Calculated properties

r2SCAN gives Yb2SnGe2 (No. 127) an electrical resistivity at 300 K of 41 micro-ohm cm. r2SCAN predicts that Li3Ga2 (No. 166) has an electrical resistivity at 300 K of 12 micro-ohm cm. PBEsol predicts that SrAg2Ge2 (No. 139) has an electrical resistivity at 300 K of 12 micro-ohm cm. PBEsol gives KYGe4 (R-3m) an electrical resistivity at 300 K of 48 micro-ohm cm. r2SCAN predicts that LaYAu2 (No. 38) has an electrical resistivity at 300 K of 32 micro-ohm cm. r2SCAN gives ScTiAlB2 (No. 38) an electrical resistivity at 300 K of 25 micro-ohm cm. r2SCAN gives Pa4Co4InSn3 (No. 215) an electrical resistivity at 300 K of 126 micro-ohm cm. r2SCAN predicts that Li15SnSb2 (No. 164) has an electrical resistivity at 300 K of 31 micro-ohm cm. PBEsol predicts that LiAg6In (No. 225) has an electrical resistivity at 300 K of 5 micro-ohm cm. r2SCAN gives CuIn2 (No. 123) an electrical resistivity at 300 K of 12 micro-ohm cm. r2SCAN gives ZrZnInAl (No. 123) an electrical resistivity at 300 K of 8 micro-ohm cm. r2SCAN gives V7CrB8P4 (No. 187) an electrical resistivity at 300 K of 20 micro-ohm cm. r2SCAN gives TiNbS2 (No. 187) an electrical resistivity at 300 K of 19 micro-ohm cm. r2SCAN gives V2CAs MAX phase an electrical resistivity at 300 K of 29 micro-ohm cm. Experimentally, it has a resistivity of 130 μΩ cm (300 K). r2SCAN gives Th2Sb2AsS (No. 51) an electrical resistivity at 300 K of 15 micro-ohm cm. r2SCAN predicts that Li3Ca4IrN4 (Cmmm) has an electrical resistivity at 300 K of 7 micro-ohm cm. PBEsol gives SrRu2Ge2 (No. 139) an electrical resistivity at 300 K of 28 micro-ohm cm. r2SCAN predicts that TiSiS (No. 129) has an electrical resistivity at 300 K of 30 micro-ohm cm. PBEsol predicts that Ba4AlGe3 (No. 25) has an electrical resistivity at 300 K of 152 micro-ohm cm. r2SCAN gives MgRh3Al2 (No. 164) an electrical resistivity at 300 K of 3 micro-ohm cm. PBEsol gives LaThB2N2 (Amm2) an electrical resistivity at 300 K of 11 micro-ohm cm. PBEsol gives WGaAl4 (No. 182) an electrical resistivity at 300 K of 10 micro-ohm cm. r2SCAN gives YTaC2 (R-3m) an electrical resistivity at 300 K of 37 micro-ohm cm. r2SCAN predicts that B2 YCd has an electrical resistivity at 300 K of 28 micro-ohm cm. r2SCAN predicts that Li2IrGa (No. 216) has an electrical resistivity at 300 K of 7 micro-ohm cm. r2SCAN predicts that Li2YSn (Fm-3m) has an electrical resistivity at 300 K of 37 micro-ohm cm. r2SCAN predicts that YbGa2Al2 (No. 139) has an electrical resistivity at 300 K of 19 micro-ohm cm. r2SCAN predicts that CaHo3Ni4B16 (No. 119) has an electrical resistivity at 300 K of 31 micro-ohm cm. PBEsol predicts that Ca2MgPd3 (No. 166) has an electrical resistivity at 300 K of 8 micro-ohm cm. PBEsol gives Ba2Al2GeSi (No. 44) an electrical resistivity at 300 K of 96 micro-ohm cm. r2SCAN gives LaIrP (I41md) an electrical resistivity at 300 K of 100 micro-ohm cm. r2SCAN predicts that Li3Ir2 (R-3m) has an electrical resistivity at 300 K of 10 micro-ohm cm.